DFT results

We ran DFT-r2SCAN on Sr3HfTiMnO9 (P3m1) (on the lattice of Ba3HfTiMnO9) and found that its net spin moment is 0.2 μB per atom.
When rhombohedral GeSi12C (R3m) is calculated with MACE-MPA-0 (machine-learned potential), the softest optical mode frequency at q = 0 (negative if unstable) is 53.75 cm^-1.
When cubic LiMgPdPb (F-43m) is calculated with LDA+SOC, the density of electronic states g(E) within roughly 0.2 eV on either side of the Fermi level is 0.280 states/eV per atom.
We ran r2SCAN+rVV10 on tetragonal ZrTlAl2 (P4/mmm) and found that its calculated band-gap energy is 0.0 eV.
We ran PBEsol+DMFT on triclinic NaMnPO5 (P-1) (strained +4.5% in shear between [001] and [010]) and found that its largest local d moment surviving at long times in the paramagnet is 2.888 Bohr magnetons and its highest instantaneous on-site magnetic moment of the d electrons is 3.086 Bohr magnetons.
When trigonal Co6N (P-31m) is calculated with DFT-r2SCAN, the net spin moment is 1.6 μB per atom.
We ran DFT-HSE06 on hexagonal LaPdGa (P-6m2) (remark: doubtful: it includes the strain energy of another functional's geometry) and found that its ΔHf is -0.9 eV atom⁻¹.
We ran PET-OMAD-S (machine-learned potential) on rhombohedral Zr2IrRu3 (R-3m) (+0.75% (0001) biaxial strain) and found that its elastic strain energy is 2.083 meV/atom and its mean in-plane stress σ∥ (positive = tensile) is 2.684 GPa.
We ran WC on hexagonal manganese telluride (P63/mmc) and found that its net spin moment is 0.0 μB per atom.
We ran vdW-DF on trigonal TaRe2Se4Te2 (P3m1) and found that its density of electronic states g(E) within roughly 0.2 eV on either side of the Fermi level is 0.830 states/eV per atom.
When trigonal Ti3MoRh2 (P-3m1) is calculated with MACE-MPA-0 (machine-learned potential), the softest optical mode frequency at q = 0 (negative if unstable) is 93.89 cm^-1.
We ran DFT-PBEsol on orthorhombic HfRh5 (Cmmm) (+0.5% (001) biaxial strain) and found that its density of electronic states g(E) within roughly 0.2 eV on either side of the Fermi level is 1.156 states/eV per atom, its elastic strain energy is 0.892 meV/atom and its mean in-plane stress σ∥ (positive = tensile) is 1.889 GPa.
We ran HSE06+D3 on monoclinic InGa3Te2Se2 (Cm) (uniaxially strained by -3% along [010], zero transverse strain) and found that its calculated minimum direct energy gap is 1.135 eV, its elastic strain energy is 7.082 meV/atom and its σ_uniaxial (tensile > 0) is -2.506 GPa.
We ran r2SCAN-L on cubic RuCrCoGa (F-43m) and found that its density of electronic states g(E) within roughly 0.2 eV on either side of the Fermi level is 0.340 states/eV per atom, its mean Fermi speed is 1.704 10⁵ m/s, its spin polarization around the Fermi energy is 67.36 % and its largest atomic spin magnetic moment is 1.825 Bohr magnetons.
We ran PBEsol+DMFT on orthorhombic MgNi2O3 (Immm) and found that its largest local d moment surviving at long times in the paramagnet is 1.885 Bohr magnetons and its highest instantaneous on-site magnetic moment of the d electrons is 1.913 Bohr magnetons.
When tetragonal V3MoC4 (P4/mmm) is calculated with HISS, the calculated band-gap energy is 0.0 eV.